{"compound": "FGeLa", "space_group": "Cmcm, no. 63", "method": "DFT (r2SCAN)", "resistivity × MFP, worst axis [×10⁻¹⁶ Ω m²]": 419}
{"compound": "GaPdZr", "space_group": "P6₃/mmc, no. 194", "method": "DFT (r2SCAN)", "resistivity × MFP, worst axis [×10⁻¹⁶ Ω m²]": 22.5}
{"compound": "Ag₃Br₇Mn", "space_group": "Cm, no. 8", "method": "r²SCAN+U+rVV10", "resistivity × MFP, worst axis [×10⁻¹⁶ Ω m²]": 96.4, "degree of transport spin polarisation [%]": 33}
{"compound": "Mg2RuGa6", "space_group": "P-3m1", "method": "DFT (r2SCAN)", "resistivity × MFP, worst axis [×10⁻¹⁶ Ω m²]": 20.3}
{"compound": "AuPdZn₆", "space_group": "C2/m, no. 12", "method": "DFT (r2SCAN)", "resistivity × MFP, worst axis [×10⁻¹⁶ Ω m²]": 12.9}
{"compound": "CoFeP₂", "space_group": "Pmn2₁, no. 31", "method": "DFT (r2SCAN)", "resistivity × MFP, worst axis [×10⁻¹⁶ Ω m²]": 39.7}
{"compound": "LaYAu2", "space_group": "P4/mmm", "method": "DFT (r2SCAN)", "resistivity × MFP, worst axis [×10⁻¹⁶ Ω m²]": 22.0}
{"compound": "Ir₃Mn₂Rh₃", "space_group": "Pmmm, no. 47", "method": "DFT (r2SCAN)", "resistivity × MFP, worst axis [×10⁻¹⁶ Ω m²]": 10.2}
{"compound": "MnPd5In2", "space_group": "Fmmm", "method": "DFT (r2SCAN)", "resistivity × MFP, worst axis [×10⁻¹⁶ Ω m²]": 21.9}
{"compound": "AlCa₂MnSe₅", "space_group": "Cmc2₁, no. 36", "method": "DFT (r2SCAN)", "resistivity × MFP, worst axis [×10⁻¹⁶ Ω m²]": 92.9, "degree of transport spin polarisation [%]": 100}
{"compound": "Nb₃Pt₂Ti₄", "space_group": "P3̄m1, no. 164", "method": "DFT (r2SCAN)", "resistivity × MFP, worst axis [×10⁻¹⁶ Ω m²]": 24.0}
{"compound": "AlGa₂Mn₃", "space_group": "Cmmm, no. 65", "method": "DFT (r2SCAN)", "resistivity × MFP, worst axis [×10⁻¹⁶ Ω m²]": 28.3}
{"compound": "ordered Sr₀.₂₅Ca₀.₇₅Zn₂", "space_group": "P3m1, no. 156", "method": "DFT (r2SCAN)", "resistivity × MFP, worst axis [×10⁻¹⁶ Ω m²]": 20.1}
{"compound": "AlLaPdPt", "space_group": "R3m, no. 160", "method": "DFT (r2SCAN)", "resistivity × MFP, worst axis [×10⁻¹⁶ Ω m²]": 16.8}
{"compound": "Au₂Mg₁₃", "space_group": "P1̄, no. 2", "method": "DFT (r2SCAN)", "resistivity × MFP, worst axis [×10⁻¹⁶ Ω m²]": 18.1}
{"compound": "As₃CaLa₂", "space_group": "P3̄m1, no. 164", "method": "r²SCAN+rVV10", "resistivity × MFP, worst axis [×10⁻¹⁶ Ω m²]": 24.9}
{"compound": "Al₈Hf₂Pd", "space_group": "P4/mmm, no. 123", "method": "DFT (r2SCAN)", "resistivity × MFP, worst axis [×10⁻¹⁶ Ω m²]": 25.4}
{"compound": "InPd₁₄Pt", "space_group": "Amm2, no. 38", "method": "DFT (r2SCAN)", "resistivity × MFP, worst axis [×10⁻¹⁶ Ω m²]": 14.2, "degree of transport spin polarisation [%]": 17}
{"compound": "Ag₂Co₂S₆U", "space_group": "C2/m, no. 12", "method": "DFT (r2SCAN)", "resistivity × MFP, worst axis [×10⁻¹⁶ Ω m²]": 199, "degree of transport spin polarisation [%]": 100}
{"compound": "FeGa₃Y₂", "space_group": "P6₃/mmc, no. 194", "method": "DFT (r2SCAN)", "resistivity × MFP, worst axis [×10⁻¹⁶ Ω m²]": 29.9}
{"compound": "AgGa₃Sc₃", "space_group": "C2/m, no. 12", "method": "DFT (r2SCAN)", "resistivity × MFP, worst axis [×10⁻¹⁶ Ω m²]": 30.6, "degree of transport spin polarisation [%]": 7}
{"compound": "Ca2AgZn4Ge3", "space_group": "P-4m2", "method": "DFT (r2SCAN)", "resistivity × MFP, worst axis [×10⁻¹⁶ Ω m²]": 47.2}
{"compound": "GaPt₂SiSr", "space_group": "P4/nmm, no. 129", "method": "DFT (r2SCAN)", "resistivity × MFP, worst axis [×10⁻¹⁶ Ω m²]": 24.7}
{"compound": "Ta2Co5AlB2", "space_group": "P4/mbm", "method": "DFT (r2SCAN)", "resistivity × MFP, worst axis [×10⁻¹⁶ Ω m²]": 36.5, "degree of transport spin polarisation [%]": 94}